a mean-field microkinetic model on r²SCAN+rVV10//rev-vdW-DF2 (worse than guessing on published processes) predicts that Ti5Si3 thermal ALD (Ti(N(CH3)2)4 pulse, then SiH3Cl pulse) on the Si/Ti-terminated (0001) face of Ti5Si3 (doses: 10 Pa for 2 s then 100 Pa for 10 s, with 5 s purges) (remark: this model missed its lab check; the model has no sink for the precursor's carbon, so any that stays limits growth; no growth of Ti5Si3, with solid SiC favoured; that may be false, as this functional puts deposition too far uphill) has a net growth per cycle (GPC) of Si at 300 °C of 0.00 atoms/nm², a net growth per cycle (GPC) of Ti at 300 °C of 0.00 atoms/nm², a net growth per cycle (GPC) of Si at 400 °C of 0.00 atoms/nm² and a net growth per cycle (GPC) of Ti at 400 °C of 0.00 atoms/nm².
a mean-field microkinetic model on rev-vdW-DF2 (worse than guessing on published processes) predicts that thermal ALD of CoSi2 on Si-terminated CoSi2(111) using Co(CO)3(NO) and then Si2H6 (doses: 10 Pa for 2 s then 100 Pa for 10 s, with 5 s purges) (remark: this model missed its lab check; the model has no sink for the precursor's carbon, so any that stays limits growth; saturation is unsure, as dense layers rebuild the surface; no growth of CoSi2, with solid Si3N4 favoured; that may be false, as this functional puts deposition too far uphill) has a net growth per cycle (GPC) of Si at 200 °C of 0.0064 atoms/nm².
a mean-field microkinetic model on rev-vdW-DF2 (worse than guessing on published processes) predicts that thermal ALD of TiSi2 on Si/Ti-terminated C54-TiSi2(131) (axes a < b < c) from Ti(N(CH3)2)3Cp, then SiH4 (doses: 10 Pa for 2 s then 100 Pa for 10 s, with 5 s purges) (remark: this model missed its lab check; the precursor already loosens a ligand as it lands; the model has no sink for the precursor's carbon, so any that stays limits growth; saturation is unsure, as dense layers rebuild the surface; no growth of TiSi2, with solid SiC favoured; that may be false, as this functional puts deposition too far uphill) has a net growth per cycle (GPC) of Si at 100 °C of 0.00 atoms/nm², a net growth per cycle (GPC) of Ti at 100 °C of 0.00 atoms/nm², a net growth per cycle (GPC) of Si at 200 °C of 0.00 atoms/nm², a net growth per cycle (GPC) of Ti at 200 °C of 0.00 atoms/nm², a net growth per cycle (GPC) of Si at 300 °C of 0.00 atoms/nm² and a net growth per cycle (GPC) of Ti at 300 °C of 0.00 atoms/nm².
a mean-field microkinetic model on RPBE//rev-vdW-DF2 (worse than guessing on published processes) gives thermal ALD of TiSi on Si-terminated TiSi(210) (axes b < c < a) from TiI4, then SiCl4, then H2 (doses: 10 Pa for 2 s then 100 Pa for 10 s then 100 Pa for 10 s, with 5 s purges) (remark: this model missed its lab check; some by-products' volatility is assumed; no growth of TiSi; that may be false, as this functional puts deposition too far uphill) a net growth per cycle (GPC) of Si at 100 °C of 0.00 atoms/nm², a net growth per cycle (GPC) of Ti at 100 °C of 0.00 atoms/nm², a net growth per cycle (GPC) of Si at 200 °C of 0.00 atoms/nm², a net growth per cycle (GPC) of Ti at 200 °C of 0.00 atoms/nm², a net growth per cycle (GPC) of Si at 300 °C of 0.00 atoms/nm² and a net growth per cycle (GPC) of Ti at 300 °C of 0.00 atoms/nm².
a mean-field microkinetic model on r²SCAN+rVV10//rev-vdW-DF2 (worse than guessing on published processes) predicts that thermal atomic layer deposition of NiSi from Ni(PF3)4 followed by SiH2I2 on the mixed Ni/Si-terminated NiSi(111) surface (doses: 10 Pa for 2 s then 100 Pa for 10 s, with 5 s purges) (remark: this model missed its lab check; some by-products' volatility is assumed; no growth of NiSi; that may be false, as this functional puts deposition too far uphill) has a net growth per cycle (GPC) of Si at 100 °C of 0.00 atoms/nm² and a net growth per cycle (GPC) of Si at 200 °C of 0.011 atoms/nm².
a mean-field microkinetic model on r²SCAN+rVV10//rev-vdW-DF2 (worse than guessing on published processes) gives ZrSi2 thermal ALD on ZrSi2(021), Si-terminated (axes c < a < b), ZrF4 dose followed by Si2H6 dose (doses: 10 Pa for 2 s then 100 Pa for 10 s, with 5 s purges) (remark: this model missed its lab check; some by-products' volatility is assumed; no growth of ZrSi2; that may be false, as this functional puts deposition too far uphill) a net growth per cycle (GPC) of Si at 200 °C of 0.00 atoms/nm², a net growth per cycle (GPC) of Zr at 200 °C of 0.00 atoms/nm², a net growth per cycle (GPC) of Si at 300 °C of 0.045 atoms/nm² and a net growth per cycle (GPC) of Zr at 300 °C of 0.022 atoms/nm².
a mean-field microkinetic model on rev-vdW-DF2 (worse than guessing on published processes) gives thermal ALD of TaSi2 on Si-terminated TaSi2(10-12) from TaH3Cp2, then SiH4 (doses: 10 Pa for 2 s then 100 Pa for 10 s, with 5 s purges) (remark: this model missed its lab check; the model has no sink for the precursor's carbon, so any that stays limits growth; saturation is unsure, as dense layers rebuild the surface; no growth of TaSi2, with solid SiC favoured; that may be false, as this functional puts deposition too far uphill) a net growth per cycle (GPC) of Si at 100 °C of 0.00 atoms/nm², a net growth per cycle (GPC) of Ta at 100 °C of 0.00 atoms/nm², a net growth per cycle (GPC) of Si at 200 °C of 0.00 atoms/nm², a net growth per cycle (GPC) of Ta at 200 °C of 0.00 atoms/nm², a net growth per cycle (GPC) of Si at 300 °C of 0.00 atoms/nm² and a net growth per cycle (GPC) of Ta at 300 °C of 0.00 atoms/nm².
a mean-field microkinetic model on r²SCAN+rVV10//rev-vdW-DF2 (worse than guessing on published processes) gives thermal ALD of Ni2Si on Ni-terminated δ-Ni2Si(100) (axes b < a < c) from Ni(EtCp)2, then SiH4, then H2 (doses: 10 Pa for 2 s then 100 Pa for 10 s then 100 Pa for 10 s, with 5 s purges) (remark: this model missed its lab check; growth from the precursor alone may be false; the model has no sink for the precursor's carbon, so any that stays limits growth; saturation is unsure, as dense layers rebuild the surface; no growth of Ni2Si; that may be false, as this functional puts deposition too far uphill; a gap in growth may be false, as a full layer can jam in the model) a net growth per cycle (GPC) of Si at 300 °C of 0.017 atoms/nm².